Simulation summary

HfZrO4 (space group Pc), Mg on Hf's site next to W on Hf's site, polar orthorhombic phase, Hf and Zr in alternate (001) planes, charge +1, spin 1/2, about C1 symmetry / DFT-HSE06 / net spin on all the Hf atoms: -0.01 electrons / net spin on all the Mg atoms: 0.00 electrons / net spin on all the O atoms: 1.03 electrons / net spin on all the W atoms: 0.00 electrons / net spin on all the Zr atoms: -0.02 electrons
monoclinic hafnium(IV) oxide (space group P2$_1$/c), substitutional Os on the Hf site ($\mathrm{Os_{Hf}}$), 0 charge state, S = 1, near-C1 symmetry / r²SCAN on HSE06 geometries / net spin on all the Hf atoms: 0.04 electrons / net spin on all the O atoms: 0.49 electrons / net spin on all the Os atoms: 1.47 electrons
zircon-type hafnium(IV) silicate, defect pair of substitutional P on the Si site and substitutional P on the Si site ($\mathrm{P_{Si}}$–$\mathrm{P_{Si}}$), defect charge +1, electron spin 1/2, point symmetry ~C1 / DD-PBE0 on HSE06 geometries (remark: this charge is never the stable one) / net spin on all the Hf atoms: 0.04 electrons / net spin on all the O atoms: 0.47 electrons / net spin on all the P atoms: 0.48 electrons / net spin on all the Si atoms: 0.01 electrons
alpha-quartz silicon(IV) oxide, defect pair of the Na interstitial and substitutional Hf on the Si site ($\mathrm{Na_{i}}$–$\mathrm{Hf_{Si}}$), defect charge 0, electron spin 1/2, point symmetry ~C1 / r²SCAN on HSE06 geometries (remark: this charge is never the stable one) / net spin on all the Hf atoms: 0.56 electrons / net spin on all the Na atoms: 0.01 electrons / net spin on all the O atoms: 0.40 electrons / net spin on all the Si atoms: 0.04 electrons
beta-trisilicon tetranitride, defect pair of substitutional O on the N site and substitutional Hf on the Si site ($\mathrm{O_{N}}$–$\mathrm{Hf_{Si}}$), S = 1/2 center of charge 0 and roughly Cs symmetry, on the N site coordinated by 3 Si at 1.73 Å on average / r²SCAN on HSE06 geometries (remark: this charge is never the stable one) / net spin on all the Hf atoms: 0.45 electrons / net spin on all the N atoms: 0.27 electrons / net spin on all the O atoms: 0.03 electrons / net spin on all the Si atoms: 0.25 electrons
C-type yttrium sesquioxide, defect pair of an O vacancy and substitutional Hf on the Y site ($\mathrm{V_{O}}$–$\mathrm{Hf_{Y}}$), 0 charge state, spin-1/2, at the Y site with 6 O neighbors at an average distance of 2.28 Å, near-C1 symmetry / PBEsol on HSE06 geometries / net spin on all the Hf atoms: 0.05 electrons / net spin on all the O atoms: 0.34 electrons / net spin on all the Y atoms: 0.61 electrons